Relaxed structures from a DFT study of these cases:
- N on Si's site with added H near the interface of HfO2 on Si(001)
- N on Si's site near the interface of HfO2 on Si(001)

They can include metastable forms and reference structures, such as a clean host or a free molecule. Learned potentials proposed many of the starting structures, and made any amorphous part.

A periodic cell (H5Hf39NO90Si103, charge +2), relaxed in r2SCAN:
238
Lattice="10.8885 0 0 0 10.8885 0 -0.3885 -0.5417 31.6355" pbc="T T T"
O 1.334 9.356 0.171
O 1.194 4.155 0.305
Si 7.645 8.402 0.402
Si 0.165 10.488 0.399
Si 5.369 10.73 0.436
Si 2.413 3.085 0.555
Si 5.837 4.985 0.726
Si 10.87 5.2 0.654
Si 2.397 8.227 0.698
Si 7.448 3.189 0.753
Si 1.233 1.325 1.682
Si 9.332 9.497 1.71
Si 6.528 1.358 1.868
Si 9.301 4.045 1.935
Si 3.983 4.122 1.942
Si 6.692 6.811 1.904
Si 3.927 9.519 1.884
Si 1.136 6.761 1.981
Si 8.012 0.002 3.121
Si 10.722 2.617 3.148
Si 2.545 0.029 3.182
Si 5.278 8.143 3.233
Si 10.627 8.17 3.217
Si 5.214 2.68 3.314
Si 2.589 5.458 3.278
Si 8.046 5.489 3.304
Si 1.188 4.029 4.529
Si 1.153 9.543 4.54
Si 6.657 9.538 4.533
Si 3.852 1.332 4.645
Si 9.349 1.326 4.553
Si 6.632 4.092 4.602
Si 3.908 6.827 4.631
Si 9.372 6.824 4.667
Si 5.279 -0.022 5.927
Si 10.686 -0.014 5.94
Si 8.01 2.711 5.931
Si 10.761 5.415 5.923
Si 2.515 8.184 5.934
Si 2.495 2.708 5.974
Si 5.262 5.447 5.972
Si 7.975 8.197 5.952
Si 1.125 1.35 7.333
Si 6.622 1.355 7.294
Si 3.884 4.073 7.308
Si 9.402 4.068 7.286
Si 1.187 6.79 7.312
Si 6.625 6.839 7.313
Si 3.895 9.523 7.29
Si 9.332 9.531 7.328
Si 2.524 -0.012 8.635
Si 8.053 5.476 8.587
Si 7.961 0.005 8.685
Si 5.245 2.71 8.657
Si 10.692 2.717 8.736
Si 2.533 5.417 8.685
Si 5.253 8.19 8.685
Si 10.695 8.151 8.662
Si 6.692 4.108 9.903
Si 3.871 1.327 10.013
Si 3.855 6.823 10.025
Si 9.357 6.791 10.041
Si 1.17 9.521 10.003
Si 9.266 1.373 10.082
Si 1.205 4.07 10.107
Si 6.593 9.565 10.081
Si 5.497 5.635 11.188
Si 10.692 0.001 11.348
Si 7.892 2.802 11.43
Si 10.704 5.425 11.43
Si 7.949 8.143 11.373
Si 2.508 8.17 11.393
Si 5.176 0.028 11.455
Si 2.544 2.612 11.462
H 4.935 4.381 12.112
Si 9.312 9.54 12.64
Si 1.12 1.307 12.806
Si 6.367 1.589 12.797
Si 9.322 4.083 12.795
Si 1.242 6.744 12.753
Si 6.63 6.811 12.841
Si 3.838 9.495 12.798
Si 3.933 3.651 13.1
Si 7.887 0.143 13.84
Si 10.661 8.138 14.013
N 5.186 2.653 14.091
Si 2.542 0.022 14.172
Si 10.706 2.741 14.164
Si 7.887 5.318 14.187
Si 2.698 5.364 14.167
Si 5.167 8.109 14.166
Si 6.643 9.615 15.155
Si 9.211 1.342 15.331
Si 4.086 1.513 15.339
Si 6.306 3.824 15.37
Si 1.234 4.106 15.512
Si 9.364 6.737 15.463
Si 1.121 9.457 15.467
Si 3.9 6.742 15.692
Si 8.044 8.361 16.462
Si 10.293 -0.284 16.573
Si 5.496 0.064 16.668
Si 7.559 2.304 16.694
Si 0.286 5.882 16.732
Si 1.94 7.632 16.686
Si 2.848 2.965 16.804
Si 5.04 5.135 17.091
O 9.154 9.474 17.182
O 6.606 1.105 17.333
O 6.844 7.725 17.308
O 3.886 4.017 17.588
H 8.093 3.156 17.788
O 4.737 10.063 17.792
O 10.55 0.412 18.027
O 2.28 2.055 18.009
H 2.131 8.006 18.102
O 0.015 5.392 18.235
O 5.793 5.616 18.444
Hf 5.984 7.972 19.117
Hf 9.246 10.202 19.328
Hf 1.019 1.372 19.438
O 7.762 8.917 19.393
O 3.922 7.864 19.538
O 1.662 10.257 19.513
Hf 3.672 10.009 19.645
O 10.605 2.817 19.745
O 8.607 6.105 19.83
O 8.108 0.878 19.858
O 4.348 1.056 19.939
O 6.029 2.972 20.029
Hf 10.147 4.824 19.988
Hf 4.008 3.157 20.286
O 10.146 8.705 20.302
O 2.525 4.537 20.477
Hf 6.88 4.896 20.452
O 5.532 9.69 20.48
O 8.551 3.738 20.679
O 6.554 7.053 20.741
O 10.514 0.353 20.771
Hf 6.274 0.857 20.758
O 2.132 1.981 21.016
O 4.861 5.029 21.053
Hf 3.352 6.593 21.136
Hf 8.432 7.813 21.177
Hf 9.239 1.966 21.392
O 0.392 5.262 21.543
Hf 0.889 9.552 21.469
O 1.557 7.621 21.575
O 2.972 10.052 21.593
O 7.641 9.864 21.858
O 7.332 1.893 22.18
O 4.107 2.84 22.276
Hf 1.688 3.793 22.289
O 4.457 7.667 22.29
O 9.177 6.315 22.406
O -0.191 2.803 22.542
O 6.944 4.907 22.498
O 5.265 0.392 22.604
Hf 3.222 0.816 22.741
O 10.21 8.713 22.838
Hf 5.729 9.092 22.769
O 3.078 5.42 22.928
Hf 0.198 6.747 23.008
O 1.114 -0.262 23.245
Hf 5.064 4.514 23.246
O 7.455 7.943 23.232
O 9.266 0.744 23.374
O 2.067 2.232 23.656
Hf 8.652 9.738 23.711
Hf 7.878 5.988 24.019
Hf 0.243 1.459 24.089
Hf 6.818 1.476 24.103
O 0.902 5.019 24.057
O 1.671 7.71 24.341
O 6.048 3.245 24.425
O 6.715 10.341 24.422
O 3.339 -0.291 24.477
O 5.766 5.986 24.508
O 5.017 8.573 24.739
O 9.97 6.64 24.834
Hf 2.656 5.974 24.954
O 3.704 4.22 25.089
O 8.585 4.406 25.209
Hf 1.689 9.553 25.274
O 0.291 2.843 25.537
O 5.147 1.32 25.565
O 8.04 1.502 25.75
O 8.909 9.601 25.694
O 0.766 0.383 25.789
Hf 10.553 4.784 25.77
O 7.689 7.03 25.838
Hf 4.819 10.259 25.893
Hf 5.715 7.241 26.104
Hf 4.415 2.975 26.415
O 1.447 5.643 26.545
O 3.696 6.823 26.486
Hf 9.448 7.756 26.573
O 0.39 8.688 26.738
Hf 7.827 3.282 26.843
O 3.092 9.474 26.784
O 5.964 4.181 26.902
O 6.264 9.186 27.04
Hf 8.051 -0.146 27.303
O 2.544 2.683 27.347
Hf 0.517 1.814 27.364
O 9.808 3.368 27.354
O 9.928 5.976 27.508
O 4.529 0.319 27.929
O 9.858 0.481 27.86
O 7.123 1.687 27.994
Hf 2.36 6.657 28.118
O 6.158 6.724 28.116
O 8.931 8.886 28.212
O 1.467 0.21 28.554
O 7.856 4.31 28.741
O 3.707 5.284 28.68
Hf -0.036 9.71 28.699
O 4.766 2.943 28.779
Hf 3.159 9.923 28.806
Hf 5.887 4.88 28.886
Hf 10.118 4.612 29.021
O 1.681 8.456 29.008
O 0.563 2.966 29.095
O 6.976 -0.451 29.184
Hf 2.538 3.617 29.16
O 1.23 5.359 29.186
Hf 6.407 8.474 29.174
Hf 5.672 1.155 29.269
O 4.429 8.454 29.259
O 7.507 7.372 30.518
O 10.22 10.244 30.518
O 4.456 -0.015 30.653
O 2.795 2.448 30.766
O 5.38 4.869 30.806
H 7.278 2.294 30.915
O 9.787 5.12 30.914
H 2.666 6.995 31.19
O 6.108 9.045 31.618

A periodic cell (H5Hf39NO90Si103, charge +1, net moment 1 μB), relaxed in r2SCAN:
238
Lattice="10.8885 0 0 0 10.8885 0 -0.3885 -0.5417 31.6355" pbc="T T T"
O 1.314 9.31 0.168
O 1.176 4.104 0.292
Si 7.636 8.356 0.4
Si 0.159 10.457 0.396
Si 5.355 10.686 0.425
Si 2.405 3.046 0.545
Si 7.436 3.15 0.748
Si 5.821 4.944 0.737
Si 10.862 5.159 0.651
Si 2.382 8.186 0.692
Si 1.232 1.285 1.685
Si 9.32 9.458 1.7
Si 6.523 1.307 1.848
Si 9.291 4.003 1.931
Si 3.963 4.077 1.943
Si 6.683 6.768 1.91
Si 3.917 9.475 1.878
Si 1.127 6.716 1.975
Si 7.997 -0.049 3.121
Si 2.541 -0.017 3.186
Si 10.713 2.575 3.15
Si 5.263 8.098 3.237
Si 10.613 8.123 3.209
Si 5.204 2.621 3.294
Si 2.567 5.413 3.286
Si 8.034 5.439 3.31
Si 9.334 1.279 4.546
Si 1.166 3.99 4.542
Si 1.141 9.494 4.527
Si 6.646 9.487 4.539
Si 3.864 1.277 4.643
Si 6.607 4.029 4.584
Si 3.889 6.78 4.633
Si 9.363 6.777 4.666
Si 10.678 -0.064 5.932
Si 7.98 2.656 5.926
Si 2.494 8.14 5.944
Si 5.273 -0.085 5.955
Si 2.509 2.667 5.958
Si 5.24 5.381 5.963
Si 10.729 5.369 5.957
Si 7.96 8.138 5.963
Si 1.143 1.309 7.284
Si 6.62 1.3 7.314
Si 3.866 4.029 7.326
Si 9.33 4.021 7.292
Si 1.174 6.751 7.329
Si 6.599 6.757 7.296
Si 3.885 9.455 7.312
Si 9.328 9.479 7.32
Si 2.515 -0.042 8.639
Si 7.959 5.396 8.647
Si 7.982 -0.054 8.706
Si 5.236 2.658 8.682
Si 10.702 2.677 8.66
Si 2.519 5.389 8.722
Si 5.216 8.056 8.69
Si 10.675 8.109 8.69
Si 3.825 1.318 10.029
Si 9.392 1.318 10.032
Si 6.595 4.052 10.012
Si 9.306 6.732 10.036
Si 6.573 9.443 10.004
Si 1.18 9.49 10.006
Si 1.127 4.036 10.069
Si 3.898 6.687 10.118
Si 5.176 -0.096 11.339
Si 8.035 2.739 11.316
Si -0.119 -0.028 11.423
Si 2.51 8.128 11.384
Si 7.896 8.055 11.386
Si 2.47 2.666 11.452
Si 5.223 5.26 11.527
Si 10.656 5.406 11.456
Si 6.627 1.323 12.469
Si 9.328 9.454 12.598
Si 9.283 4.058 12.837
Si 6.55 6.698 12.814
Si 1.161 6.805 12.756
Si 3.842 9.464 12.775
Si 1.199 1.334 12.914
Si 3.77 3.931 12.94
H 5.899 2.165 13.464
Si 7.947 -0.002 13.784
Si 10.654 8.191 14.037
Si 5.148 8.052 14.145
Si 10.669 2.747 14.244
Si 2.514 5.481 14.164
Si 2.745 0.063 14.265
Si 7.839 5.339 14.255
Si 4.28 2.741 15.004
N 4.047 0.952 15.138
Si 6.515 9.662 15.106
Si 9.064 1.356 15.302
Si 9.283 6.84 15.455
Si 1.134 9.554 15.454
Si 1.092 4.255 15.567
Si 6.312 4.036 15.653
Si 3.825 6.789 15.711
Si 5.082 0.141 16.344
Si 7.948 8.48 16.448
Si 10.243 -0.203 16.532
Si 7.375 2.279 16.723
Si 1.879 7.722 16.713
Si 0.172 6.023 16.772
Si 2.845 3.325 16.866
O 6.095 1.257 17.031
O 9.1 9.557 17.168
Si 5.08 5.322 17.255
O 6.767 7.874 17.344
O 4.23 10.281 17.491
O 3.865 4.275 17.83
O 10.536 0.49 17.986
O 2.328 2.262 17.993
H 8.021 2.633 18.007
H 2.069 8.091 18.133
O -0.054 5.521 18.285
O 5.803 5.82 18.632
Hf 6.044 7.983 19.216
Hf 9.284 10.223 19.303
Hf 1.037 1.458 19.354
O 7.872 8.861 19.441
O 1.641 10.354 19.448
Hf 3.666 10.078 19.471
O 3.944 7.94 19.554
O 10.586 2.866 19.723
O 8.085 0.852 19.854
O 4.299 1.136 19.917
O 8.563 6.14 19.88
O 6.013 3.041 20.009
Hf 10.116 4.863 20.005
O 5.611 9.852 20.121
Hf 3.984 3.23 20.217
O 10.212 8.741 20.291
O 2.523 4.621 20.5
Hf 6.877 4.958 20.509
O 10.523 0.403 20.738
Hf 6.225 0.927 20.705
O 8.526 3.754 20.68
O 6.577 7.156 20.926
O 2.111 2.064 20.973
O 4.859 5.089 21.098
Hf 3.348 6.659 21.134
Hf 8.489 7.873 21.233
Hf 9.232 1.982 21.369
Hf 0.92 9.604 21.412
O 2.968 10.108 21.485
O 0.381 5.29 21.553
O 1.556 7.656 21.585
O 7.608 9.817 21.906
O 7.325 1.898 22.174
O 4.13 2.851 22.237
Hf 1.688 3.823 22.27
O 4.404 7.775 22.306
O 9.177 6.313 22.439
O 5.272 0.338 22.538
O -0.194 2.824 22.526
O 6.944 4.886 22.547
Hf 3.24 0.818 22.675
O 10.184 8.724 22.82
O 3.084 5.465 22.938
Hf 5.761 9.064 22.872
Hf 0.202 6.77 23.013
O 1.13 -0.254 23.218
Hf 5.04 4.516 23.244
O 9.275 0.761 23.365
O 7.498 7.957 23.37
O 2.085 2.237 23.616
Hf 8.666 9.761 23.733
Hf 7.879 5.985 24.045
Hf 0.265 1.478 24.055
Hf 6.816 1.492 24.097
O 0.91 5.038 24.063
O 1.67 7.724 24.348
O 3.376 -0.313 24.43
O 6.011 3.24 24.459
O 5.76 5.992 24.52
O 6.697 10.373 24.459
O 5.047 8.554 24.779
O 9.981 6.648 24.853
Hf 2.66 5.995 24.958
O 3.691 4.232 25.079
O 8.602 4.396 25.22
Hf 1.707 9.572 25.25
O 0.311 2.85 25.522
O 5.134 1.316 25.571
O 8.037 1.51 25.743
O 8.886 9.587 25.711
O 0.773 0.393 25.762
Hf 10.57 4.789 25.771
O 7.701 6.966 25.912
Hf 4.827 10.26 25.903
Hf 5.734 7.214 26.144
Hf 4.436 2.993 26.388
O 3.705 6.828 26.503
O 1.461 5.648 26.559
Hf 9.46 7.746 26.587
O 0.389 8.712 26.726
Hf 7.845 3.275 26.846
O 3.092 9.491 26.771
O 5.982 4.186 26.913
O 6.267 9.166 27.066
Hf 8.056 -0.163 27.318
Hf 0.531 1.812 27.342
O 2.566 2.675 27.334
O 9.826 3.362 27.35
O 9.953 5.971 27.526
O 9.867 0.481 27.846
O 4.55 0.295 27.937
O 7.132 1.67 27.999
Hf 2.386 6.647 28.137
O 6.155 6.705 28.154
O 8.947 8.888 28.223
O 1.479 0.21 28.541
O 3.727 5.261 28.677
Hf -0.026 9.711 28.688
O 4.783 2.924 28.786
O 7.873 4.288 28.751
Hf 3.161 9.919 28.804
Hf 5.906 4.856 28.907
Hf 10.144 4.597 29.023
O 1.68 8.451 29.001
O 0.584 2.951 29.081
O 6.984 -0.468 29.205
Hf 2.56 3.593 29.154
O 1.256 5.34 29.201
O 4.401 8.415 29.242
Hf 6.385 8.46 29.198
Hf 5.685 1.141 29.277
O 7.502 7.333 30.515
O 10.236 10.239 30.514
O 4.443 -0.057 30.64
O 2.795 2.415 30.759
O 5.369 4.838 30.819
H 7.263 2.273 30.903
O 9.787 5.094 30.912
H 2.65 6.962 31.178
O 6.086 8.992 31.593

A periodic cell (H5Hf39NO90Si103, charge +1, net moment 1 μB), relaxed in r2SCAN:
238
Lattice="10.8885 0 0 0 10.8885 0 -0.3885 -0.5417 31.6355" pbc="T T T"
O 1.268 9.291 0.166
O 1.148 4.097 0.283
Si 7.603 8.349 0.393
Si 0.128 10.453 0.395
Si 5.321 10.677 0.416
Si 2.382 3.044 0.534
Si 10.84 5.157 0.648
Si 7.399 3.143 0.747
Si 5.791 4.941 0.727
Si 2.346 8.177 0.691
Si 1.203 1.282 1.673
Si 9.284 9.454 1.692
Si 6.478 1.301 1.847
Si 9.26 4 1.918
Si 3.932 4.074 1.935
Si 6.65 6.764 1.902
Si 3.88 9.47 1.87
Si 1.097 6.708 1.981
Si 10.679 2.568 3.136
Si 7.956 10.832 3.112
Si 2.5 -0.022 3.176
Si 5.227 8.09 3.227
Si 10.574 8.117 3.203
Si 5.157 2.615 3.295
Si 2.537 5.4 3.283
Si 8 5.434 3.299
Si 9.294 1.276 4.532
Si 1.13 3.978 4.533
Si 1.099 9.49 4.52
Si 6.603 9.482 4.531
Si 3.804 1.273 4.644
Si 6.569 4.026 4.573
Si 3.856 6.771 4.623
Si 9.323 6.774 4.661
Si 5.22 -0.091 5.937
Si 10.628 -0.071 5.921
Si 7.941 2.652 5.911
Si 10.697 5.36 5.936
Si 2.455 8.127 5.922
Si 2.443 2.652 5.973
Si 5.207 5.376 5.956
Si 7.917 8.134 5.957
Si 1.056 1.298 7.309
Si 6.565 1.299 7.286
Si 3.827 4.019 7.311
Si 9.297 4.021 7.273
Si 1.137 6.742 7.31
Si 6.563 6.757 7.297
Si 3.837 9.44 7.292
Si 9.279 9.481 7.319
Si 2.454 -0.076 8.611
Si 7.952 5.402 8.629
Si 7.904 -0.054 8.684
Si 5.201 2.655 8.663
Si 10.592 2.664 8.695
Si 2.482 5.378 8.696
Si 5.173 8.057 8.683
Si 10.637 8.097 8.665
Si 3.784 1.277 9.97
Si 1.086 4.025 10.035
Si 6.585 4.064 9.973
Si 9.286 6.739 10.039
Si 6.528 9.445 10.012
Si 1.119 9.468 9.999
Si 9.2 1.339 10.078
Si 3.86 6.68 10.097
Si 5.119 -0.095 11.34
Si 10.641 -0.03 11.338
Si 2.448 2.631 11.366
Si 10.642 5.384 11.433
Si 2.475 8.096 11.371
Si 7.868 8.069 11.384
Si 7.816 2.736 11.457
Si 5.243 5.276 11.469
Si 9.229 9.525 12.613
Si 6.179 1.492 12.682
Si 1.087 1.307 12.758
Si 3.98 3.708 12.78
Si 9.263 4.058 12.823
Si 1.212 6.701 12.753
Si 6.55 6.71 12.826
Si 3.786 9.455 12.762
N 4.825 2.301 13.573
Si 7.8 0.148 13.799
Si 10.673 8.197 13.968
Si 2.501 0.013 14.15
Si 2.709 5.294 14.103
Si 10.702 2.733 14.174
Si 5.151 8.095 14.158
Si 7.993 5.46 14.258
H 5.7 3.652 15.01
Si 4.066 1.57 15.071
Si 6.59 9.636 15.157
Si 9.147 1.354 15.281
Si 9.439 6.859 15.433
Si 1.112 9.478 15.433
Si 1.254 4.119 15.51
Si 3.896 6.709 15.654
Si 6.739 4.271 15.868
Si 10.281 -0.238 16.528
Si 8.031 8.413 16.481
Si 5.435 0.229 16.561
Si 1.969 7.656 16.648
Si 0.314 5.921 16.722
Si 7.697 2.364 16.846
Si 2.973 3.021 16.76
Si 5.148 5.3 17.234
O 9.131 9.542 17.187
O 6.537 1.246 17.27
O 6.861 7.771 17.366
O 4.044 4.046 17.567
O 4.552 10.335 17.673
O 10.58 0.465 17.981
O 2.391 2.141 18.003
H 8.46 2.745 18.055
H 2.177 8.05 18.059
O 0.001 5.455 18.23
O 5.684 5.824 18.688
Hf 6.047 7.966 19.217
Hf 9.3 10.233 19.303
Hf 1.067 1.436 19.373
O 7.847 8.911 19.441
O 1.696 10.33 19.475
O 3.955 7.953 19.559
Hf 3.712 10.078 19.56
O 10.634 2.863 19.731
O 8.134 0.879 19.871
O 8.6 6.144 19.852
O 4.38 1.124 19.992
O 6.073 3.05 20.033
Hf 10.156 4.865 19.977
Hf 4.055 3.214 20.267
O 10.224 8.745 20.277
O 5.594 9.77 20.376
O 2.583 4.607 20.467
Hf 6.917 4.953 20.537
O 10.56 0.399 20.742
O 8.582 3.769 20.7
Hf 6.298 0.895 20.761
O 6.611 7.141 20.904
O 2.151 2.05 20.985
O 4.901 5.077 21.143
Hf 3.375 6.644 21.135
Hf 8.517 7.883 21.222
Hf 9.276 1.992 21.383
Hf 0.937 9.601 21.433
O 0.423 5.292 21.526
O 2.993 10.108 21.543
O 1.585 7.657 21.579
O 7.662 9.868 21.893
O 7.366 1.916 22.194
O 4.144 2.865 22.268
Hf 1.719 3.821 22.261
O 4.447 7.738 22.307
O 9.205 6.319 22.418
O -0.156 2.833 22.534
O 5.305 0.39 22.604
O 6.985 4.884 22.565
Hf 3.266 0.839 22.705
O 10.207 8.724 22.804
Hf 5.784 9.089 22.799
O 3.087 5.461 22.933
Hf 0.226 6.768 23.002
O 1.134 -0.252 23.236
Hf 5.068 4.536 23.268
O 7.52 7.974 23.317
O 9.311 0.771 23.37
O 2.105 2.253 23.631
Hf 8.689 9.773 23.737
Hf 7.912 6.009 24.043
Hf 0.286 1.487 24.071
Hf 6.832 1.496 24.11
O 0.918 5.044 24.058
O 1.682 7.734 24.34
O 6.746 10.37 24.444
O 3.37 -0.281 24.454
O 6.025 3.247 24.471
O 5.792 6.01 24.517
O 5.063 8.585 24.747
O 9.994 6.661 24.842
Hf 2.667 6.005 24.959
O 3.715 4.253 25.088
O 8.613 4.416 25.228
Hf 1.711 9.58 25.259
O 0.325 2.864 25.531
O 5.163 1.318 25.583
O 8.921 9.607 25.714
O 0.786 0.405 25.777
O 8.057 1.516 25.755
Hf -0.305 4.801 25.773
O 7.718 7.013 25.887
Hf 4.83 10.265 25.897
Hf 5.745 7.247 26.121
Hf 4.452 2.999 26.393
O 3.72 6.849 26.487
O 1.473 5.669 26.558
Hf 9.478 7.762 26.587
O 0.407 8.718 26.729
O 3.1 9.498 26.774
Hf 7.859 3.284 26.854
O 5.997 4.189 26.918
O 6.273 9.181 27.059
Hf 8.067 -0.153 27.322
O 2.579 2.688 27.333
Hf 0.541 1.825 27.352
O 9.839 3.377 27.355
O 9.962 5.985 27.521
O 4.555 0.304 27.939
O 9.875 0.496 27.855
O 7.142 1.678 28.008
Hf 2.415 6.676 28.137
O 6.172 6.716 28.129
O 8.959 8.898 28.221
O 1.485 0.224 28.549
O 3.746 5.276 28.66
Hf -0.02 9.723 28.697
O 4.792 2.933 28.783
O 7.885 4.3 28.752
Hf 3.165 9.936 28.811
Hf 5.92 4.873 28.903
Hf 10.165 4.618 29.023
O 1.68 8.47 29.011
O 0.6 2.973 29.082
Hf 2.578 3.612 29.15
O 6.981 -0.468 29.206
O 1.275 5.364 29.195
O 4.38 8.391 29.208
Hf 6.367 8.463 29.189
Hf 5.692 1.149 29.278
O 7.47 7.325 30.506
O 10.219 10.249 30.513
O 4.418 -0.074 30.621
O 2.789 2.426 30.754
O 5.352 4.838 30.808
H 7.222 2.259 30.902
O 9.784 5.113 30.906
H 2.617 6.95 31.18
O 6.053 8.985 31.581

A periodic cell (H5Hf39NO90Si103), relaxed in r2SCAN:
238
Lattice="10.8885 0 0 0 10.8885 0 -0.3885 -0.5417 31.6355" pbc="T T T"
O 1.279 9.306 0.163
O 1.153 4.111 0.283
Si 7.605 8.362 0.39
Si 0.132 10.461 0.395
Si 5.326 10.69 0.419
Si 2.383 3.054 0.538
Si 10.841 5.167 0.65
Si 7.404 3.154 0.747
Si 5.795 4.954 0.724
Si 2.352 8.19 0.696
Si 1.205 1.292 1.676
Si 9.289 9.463 1.694
Si 6.485 1.313 1.851
Si 9.265 4.01 1.923
Si 3.938 4.086 1.936
Si 6.655 6.775 1.901
Si 3.887 9.482 1.875
Si 1.101 6.72 1.983
Si 7.964 -0.044 3.115
Si 10.684 2.579 3.142
Si 2.507 -0.01 3.18
Si 5.235 8.101 3.23
Si 10.581 8.128 3.208
Si 5.166 2.63 3.299
Si 2.543 5.412 3.284
Si 8.006 5.447 3.302
Si 9.304 1.285 4.541
Si 1.141 3.988 4.54
Si 1.109 9.5 4.529
Si 6.614 9.492 4.536
Si 3.816 1.285 4.648
Si 6.58 4.039 4.584
Si 3.865 6.78 4.629
Si 9.332 6.783 4.668
Si 5.232 -0.079 5.938
Si 10.638 -0.061 5.927
Si 7.955 2.664 5.918
Si 10.707 5.372 5.941
Si 2.466 8.137 5.927
Si 2.457 2.663 5.976
Si 5.217 5.39 5.964
Si 7.929 8.145 5.96
Si 1.073 1.306 7.315
Si 6.581 1.305 7.295
Si 3.841 4.028 7.322
Si 9.314 4.03 7.287
Si 1.15 6.749 7.321
Si 6.576 6.77 7.308
Si 3.851 9.451 7.298
Si 9.293 9.486 7.329
Si 2.466 -0.069 8.613
Si 7.965 5.415 8.631
Si 7.921 -0.047 8.69
Si 5.218 2.662 8.665
Si 10.62 2.676 8.699
Si 2.499 5.388 8.704
Si 5.191 8.079 8.689
Si 10.649 8.104 8.672
Si 3.804 1.278 9.975
Si 6.603 4.068 9.979
Si 1.137 9.472 10.009
Si 6.549 9.459 10.035
Si 9.235 1.339 10.078
Si 1.112 4.033 10.06
Si 3.875 6.701 10.101
Si 9.3 6.744 10.052
Si 10.662 -0.027 11.346
Si 5.12 -0.086 11.353
Si 2.471 2.619 11.376
Si 7.865 2.751 11.438
Si 10.652 5.389 11.444
Si 2.49 8.104 11.38
Si 7.883 8.069 11.396
Si 5.27 5.305 11.456
Si 9.252 9.523 12.622
Si 6.283 1.46 12.655
Si 1.107 1.306 12.777
Si 3.959 3.79 12.76
Si 9.28 4.064 12.85
Si 1.215 6.716 12.763
Si 3.812 9.445 12.785
Si 6.584 6.697 12.852
N 4.973 2.43 13.698
Si 7.832 0.135 13.822
Si 10.681 8.195 13.981
Si 2.531 0.02 14.144
Si 2.705 5.312 14.123
Si -0.167 2.73 14.18
Si 5.175 8.078 14.156
H 5.591 3.063 14.328
Si 7.968 5.399 14.3
Si 4.072 1.532 15.218
Si 6.625 9.609 15.168
Si 9.164 1.359 15.298
Si 9.445 6.826 15.436
Si 1.136 9.482 15.439
Si 1.275 4.112 15.537
Si 3.923 6.693 15.664
Si 6.644 4.139 15.777
Si 10.294 -0.246 16.527
Si 8.065 8.384 16.459
Si 5.499 0.165 16.607
Si 1.984 7.645 16.636
Si 0.321 5.916 16.711
Si 7.682 2.367 16.841
Si 2.977 3.029 16.802
Si 5.18 5.239 17.195
O 9.158 9.524 17.19
O 6.599 1.178 17.321
O 6.892 7.759 17.361
O 4.033 4.041 17.653
O 4.67 10.229 17.752
O 10.583 0.462 17.986
H 2.178 8.038 18.05
O 2.4 2.156 18.064
H 8.453 2.716 18.057
O 0.018 5.464 18.233
O 5.719 5.808 18.649
Hf 6.024 7.968 19.163
Hf 9.276 10.236 19.29
Hf 1.046 1.422 19.38
O 7.801 8.944 19.438
O 1.691 10.318 19.49
O 3.94 7.936 19.559
Hf 3.704 10.059 19.59
O 10.626 2.861 19.742
O 8.124 0.886 19.88
O 8.604 6.159 19.853
O 4.358 1.112 19.994
O 6.042 3.04 20.03
Hf 10.151 4.87 19.958
Hf 4.018 3.213 20.208
O 10.193 8.751 20.271
O 2.545 4.597 20.46
Hf 6.892 4.962 20.489
O 5.552 9.751 20.473
O 10.541 0.396 20.747
O 8.559 3.777 20.667
Hf 6.285 0.909 20.758
O 6.588 7.14 20.857
O 2.127 2.03 20.997
O 4.871 5.078 21.098
Hf 3.358 6.638 21.122
Hf 8.487 7.876 21.2
Hf 9.259 2.006 21.367
Hf 0.91 9.599 21.437
O 0.398 5.287 21.526
O 1.56 7.656 21.571
O 2.973 10.105 21.571
O 7.648 9.884 21.89
O 7.354 1.937 22.182
O 4.099 2.889 22.24
Hf 1.707 3.815 22.254
O 4.437 7.714 22.303
O 9.183 6.325 22.419
O -0.175 2.832 22.537
O 6.955 4.909 22.53
O 5.293 0.435 22.614
Hf 3.255 0.866 22.689
O 10.184 8.721 22.799
Hf 5.757 9.103 22.75
O 3.068 5.458 22.923
Hf 0.204 6.767 22.993
Hf 5.049 4.538 23.233
O 1.093 -0.265 23.252
O 7.482 7.973 23.288
O 9.275 0.776 23.381
O 2.084 2.25 23.637
Hf 8.663 9.769 23.723
Hf 7.883 6.012 24.026
Hf 0.261 1.485 24.068
Hf 6.824 1.499 24.094
O 0.901 5.045 24.055
O 1.666 7.736 24.335
O 6.005 3.247 24.432
O 6.721 10.371 24.432
O 3.349 -0.26 24.451
O 5.767 6.005 24.51
O 5.033 8.591 24.733
O 9.976 6.662 24.838
Hf 2.651 6.004 24.945
O 3.694 4.25 25.079
O 8.589 4.42 25.221
Hf 1.696 9.589 25.243
O 0.298 2.866 25.527
O 5.16 1.329 25.584
O 8.899 9.613 25.707
O 0.773 0.411 25.782
O 8.035 1.519 25.759
Hf 10.561 4.806 25.765
O 7.696 7.027 25.867
Hf 4.817 10.272 25.875
Hf 5.721 7.258 26.1
Hf 4.429 3.001 26.385
O 1.454 5.669 26.549
O 3.701 6.847 26.48
Hf 9.457 7.769 26.574
O 0.387 8.723 26.72
O 3.088 9.501 26.765
Hf 7.841 3.287 26.851
O 5.978 4.185 26.906
O 6.258 9.191 27.048
Hf 8.048 -0.145 27.314
Hf 0.522 1.829 27.348
O 2.557 2.692 27.332
O 9.821 3.383 27.353
O 9.941 5.992 27.515
O 4.538 0.315 27.933
O 9.858 0.499 27.853
O 7.132 1.688 28.016
Hf 2.389 6.676 28.123
O 6.153 6.722 28.115
O 8.94 8.9 28.215
O 1.47 0.226 28.546
O 7.866 4.313 28.746
O 3.724 5.282 28.66
Hf -0.035 9.725 28.689
O 4.772 2.941 28.78
Hf 3.153 9.938 28.794
Hf 5.898 4.88 28.892
Hf 10.145 4.624 29.019
O 1.669 8.469 28.997
O 0.58 2.976 29.082
Hf 2.557 3.616 29.149
O 6.966 -0.462 29.196
O 1.254 5.368 29.187
O 4.38 8.41 29.213
Hf 6.365 8.468 29.178
Hf 5.674 1.155 29.276
O 7.468 7.338 30.501
O 10.216 10.246 30.51
O 4.42 -0.057 30.626
O 2.78 2.433 30.752
O 5.354 4.848 30.803
H 7.225 2.268 30.902
O 9.779 5.115 30.906
H 2.619 6.963 31.181
O 6.057 8.999 31.581
